harmonic transition-state theory on RPBE//rev-vdW-DF2 run on the reaction Mo(C6H6)2* + O* → Mo(cyclo[CCHCHCHCHCH])(C6H6)* + OH* on Mo(111) finished: log10 of the forward rate constant in s⁻¹ (200 °C, per site at unit coverages) = 4.8, log10 of the forward rate constant in s⁻¹ (300 °C, per site at unit coverages) = 6.2, log10 of the forward rate constant in s⁻¹ (400 °C, per site at unit coverages) = 7.2
LAK on r2SCAN geometries run on a-Ga-Zn-O (cation ratio Ga:Zn = 5:1), Ga atom (bonded to 4 O; 3.67 Å from the defect) at interstitial H (charge +1; as a hydroxyl; nearest metals Ga at 2.4 Å, Zn at 2.5 Å, Zn at 2.5 Å, Ga at 2.6 Å and Ga at 2.8 Å) (remark: such values missed their lab check; a learned potential made the glass) finished: quadrupole coupling C_Q of ⁷¹Ga = -19.9 MHz
BEEF-vdW on rescaled rev-vdW-DF2 geometries run on hydrogen outdiffusion at the ruthenium (10-11) surface, the most weakly bound atom of an adsorbed layer of 10.6 H atoms/nm² (7 per cell), with the others left on the surface, from its most stable site up to 2.15 Å deep to that on the surface (remark: not checked against measurements; the saddle leads to a state with another adatom moved) finished: overall barrier (without zero-point energy) = 0.24 eV
r2SCAN run on amorphous phase of In-Ga-Zn-O with 2:1:1 cation stoichiometry, O atom (bonded to 1 In, 1 Ga and 1 Zn; 3.13 Å from the defect) at an O vacancy with one H 3.4 Å away (charge -1; as H on metal; the missing O was bonded to 3 In and 1 Zn; the metals nearest to the vacant site are Ga at 1.6 Å, In at 1.7 Å, In at 2.4 Å, Zn at 3.0 Å and In at 3.6 Å) (remark: not checked against measurements; a learned potential made the glass; metals trap two of the electrons, and in HSE06 such forms are almost never as stable as charge +1; without the cell's charged background, about 0.2 eV higher per unit of positive charge; with the core hole its sign may differ) finished: initial-state O 1s binding-energy shift (relative to its element's mean in the defect-free film) = -0.36 eV, initial-state O 1s binding-energy shift (relative to the same atom without the defect) = 0.01 eV
r2SCAN+rVV10 run on La/Nb co-doped orthorhombic Pbcn HfO2 with 6.25% La and 6.25% Nb on the cation sites, clamped to the polar phase's (001) plane at 0% biaxial strain, in its own lowest orientation, one quasi-random Hf28La2Nb2O64 cell finished: volume per cation site = 37.22 Å³, mean in-plane stress (positive if tensile) = 5.1 GPa
CCSD(T)//ωB97X-D3(BJ) run on gas-phase dissociative electron attachment e⁻ + InBr3(NHMe2) → InBr2(NHMe2)⁻ + Br (remark: not checked against measurements) finished: thermochemical threshold energy at 0 K = 0.79 eV
HSE06-D3(BJ)//r2SCAN+rVV10 run on CrF3(01-12) at its fivefold site, reaction Cr* + 3 F* + Al(CH3)3(g) → Cr vacancy + CrF2(CH3)(g) + AlF(CH3)2(g) at a top Cr atom (originally bonded to 5 F), 1.27 nm² cell (remark: r2SCAN+rVV10 missed its lab check on which materials etch; includes a rearrangement of the surface) finished: overall reaction energy per atom removed = 5.22 eV
binary-encounter-Bethe (BEB) theory on Hartree-Fock orbitals with an ωB97M-V threshold run on gaseous B(OMe), name: methoxoboron (remark: this method missed its lab check) finished: peak total electron-impact ionization cross section = 5.93 Å²
HSE06 on r2SCAN geometries run on a-In-Zn-O (cation ratio In:Zn = 1:3), O atom (bonded to 1 In and 3 Zn; 3.49 Å from the defect) at an O vacancy (charge 0; the missing O was bonded to 1 In and 3 Zn; nearest metals Zn at 1.8 Å, Zn at 1.9 Å, In at 2.2 Å, Zn at 2.8 Å and Zn at 3.4 Å) (remark: such values missed their lab check; a learned potential made the glass) finished: quadrupole coupling C_Q of ¹⁷O = -2.90 MHz
harmonic transition-state theory on rev-vdW-DF2 run on reaction TiCpCl3* + H* → TiCpCl2* + HCl* on Al-terminated Al3Ti(110) precovered with 17.1 H per nm², 1.4 nm² cell (remark: this method missed its lab check on clean surfaces' barriers; the layer rearranges into a higher form than its reference, and a lower one may exist; the search may have missed a lower arrangement of the layer; may be too fast, as any rise to the separated fragments isn't counted) finished: log10 of the forward rate constant in s⁻¹ (200 °C, per site at unit coverages) = -11.2, log10 of the forward rate constant in s⁻¹ (300 °C, per site at unit coverages) = -6.9, log10 of the forward rate constant in s⁻¹ (400 °C, per site at unit coverages) = -3.8
B3LYP-D4/C-PCM run on Si–N bond-breaking reaction of the SiCN model cluster Si(CH3)(NH2)2-NHSiH3 with HF and H3PO4 in water, 3 further explicit waters, etchant at 1 mol/L, its parts already together, associative path (remark: this method missed its lab check; probably overstates the barrier, as another protonated group would leave first; another of the molecules may react from a side branch more easily; ωB97M-V's Si-N barriers are far below those from measured etch rates) finished: Gibbs energy rise at 25 °C (between the two points that set ωB97M-V's barrier) = 43.3 kJ/mol
B2GP-PLYP-D3(BJ)//ωB97X-D3(BJ) run on gas-phase dissociative ionization e⁻ + CoCp(NMe3) → Co(NMe3)⁺ + Cp + 2 e⁻ (remark: not checked against measurements) finished: thermochemical threshold energy at 0 K = 9.26 eV
HISS + transition-state theory with a kT/h prefactor run on V_O defect in the interface region of HfO2 on Si(001), 6.5 Å into the amorphous HfO2 from interface 1, the upper (001) face of Si against HfO2, total charge +1, reaction: H in the O vacancy → the vacancy + H on a nearby anion (remark: one path at one site in one model; not checked against measurements) finished: log10 of the zero-point-corrected forward rate per second (at 125 °C) = -19.4, log10 of the zero-point-corrected forward rate per second (at 400 °C) = -6.0
r2SCAN with half a core hole run on a-In-Ga-O (cation ratio In:Ga = 1:2), O atom (neighbours Ga at 1.85 Å (which has 4 O), Ga at 1.92 Å (4 O), In at 2.11 Å (5 O); 2.26 Å from the defect) at an O vacancy (charge +2; the missing O was bonded to 1 In and 2 Ga; nearest metals Ga at 2.0 Å, Ga at 2.3 Å, In at 2.5 Å, Ga at 2.9 Å and Ga at 3.1 Å) (remark: such values missed their lab check; a learned potential made the glass) finished: shift of the onset of the O K-edge absorption (relative to the same atom without the defect) = 0.32 eV, shift of the centroid of the O K-edge absorption (relative to the same atom without the defect) = -0.60 eV
harmonic transition-state theory on optB88-vdW//rev-vdW-DF2 run on surface reaction HCOOH* → HCO* + OH* on Ir(111) precovered with 1.9 (EtCp)/nm², 1.61 nm² cell (remark: the same calculation in rev-vdW-DF2 missed its lab check on clean surfaces' barriers; any barrier to entering the layer is left out) finished: log10 of the reaction probability per collision from the gas (300 °C, if the layer doesn't block it) = -2.0
rev-vdW-DF2 run on Al_Ta defect at a depth of 3.3 Å in N-terminated ε-TaN(10-11) (remark: this method missed its lab check on pure metals) finished: substitution energy (Al taken from solid Al, Ta returned to solid Ta) = 1.63 eV
HISS run on HfO2 in Pca21, N on O's site, on the O site with 3 Hf neighbours at a mean 2.10 Å, net spin 0 μB at charge +1 and 1 μB at charge 0 (remark: this method missed its lab check) finished: transition level above valence band (+1/0) = 2.23 eV, transition level below conduction band (+1/0) = 4.74 eV
r2SCAN ΔSCF on HSE06 geometries run on m-HfO2(001)/a-SiO2 heterostructure, Hf atom (bonded to 5 O at 1.98 to 2.26 Å and 1 Hf at 3.23 Å; 1.8 Å from the defect's centre; 1.6 Å into the monoclinic HfO2 from the interface) at an O vacancy (charge 0; 0.8 Å into the monoclinic HfO2 from the interface) in a stack (remark: atoms' shifts narrowly missed their lab check; one small model of the interface; the frozen core made Hf's shifts 21% too large in test molecules) finished: core-level Hf 4f binding-energy shift (relative to the same atom without the defect) = -0.11 eV
DD-PBE0 run on a-Ga2O3 with interstitial Cl, Fermi level at the conduction band minimum, against ½Cl2 (remark: a learned potential made the glass; not checked against measurements) finished: standard deviation over sites of the formation energy (charge -1) = 0.37 eV
LC-ωPBE-D3(BJ)/SMD//B3LYP-D4 run on the aqueous oxidation of the Ge-Si bond of GeH(SiH3)2-SiH3 (a cluster model of SiGe) by H2O2 with F⁻, 3 further explicit waters, etchant at 1 mol/L, its parts already together, multistep oxidation (remark: this method missed its lab check; ωB97M-V's barriers for Ge and SiGe are far above those from measured etch rates) finished: Gibbs energy barrier at 25 °C (largest rise from the reactants or any minimum reached first) = 133.8 kJ/mol, log10 of the Eyring rate per bond in s⁻¹ (25 °C, 1 mol/L of preassociated etchant) = -10.6
HSE06 on r2SCAN geometries run on amorphous Ga-Zn oxide (Ga:Zn = 1:2), Zn atom (bonded to 4 O; 3.88 Å from the defect) at an O vacancy (charge 0; the missing O was bonded to 1 Ga and 3 Zn; nearest metals Zn at 1.7 Å, Zn at 1.8 Å, Zn at 1.9 Å, Ga at 3.0 Å and Zn at 3.2 Å) (remark: such values missed their lab check; a learned potential made the glass; includes a lasting rearrangement of the glass) finished: quadrupole coupling C_Q of ⁶⁷Zn = -19.1 MHz
RPBE//rev-vdW-DF2 run on N2H4* → 2 NH2* on Cp-precovered Rh(211) (1.7 Cp/nm²), 1.78 nm² cell (remark: not checked against measurements; the search may have missed a lower arrangement of the layer) finished: reaction energy (each species adsorbed separately) = -2.27 eV
HSE06 run on c-elemental silicon, B-Se pair (B_Si–Se_Si), charge 0, spin 1/2, about Cs symmetry, nucleus: Si with 3 Si at 2.34 to 2.35 Å and 1 Se at 2.51 Å, 4.02 Å from the atom with the most spin (remark: probably depends on the cell's size; the isotropic part lacks core polarization) finished: principal ²⁹Si hyperfine value (smallest in size) = -8.18 MHz, principal ²⁹Si hyperfine value (middle in size) = -8.22 MHz, principal ²⁹Si hyperfine value (largest in size) = -37.9 MHz
PBEsol with a finer k-mesh on r2SCAN+rVV10 geometries run on orthorhombic (Pca2_1) Hf0.5Zr0.5O2(001) ferroelectric capacitor with Pd(110) electrodes at zero bias, 8 cation planes thick, ordered alloy, fcc Pd strained to fit the film, abrupt single-domain model, polarization counted from cubic fluorite (remark: the same calculation in HSE06 missed its lab check; an electrode reconstructed) finished: electron barrier (interface that the polarization points away from) = 2.21 eV, electron barrier (interface that the polarization points toward) = 2.70 eV, hole barrier (interface that the polarization points away from) = 1.83 eV, hole barrier (interface that the polarization points toward) = 1.33 eV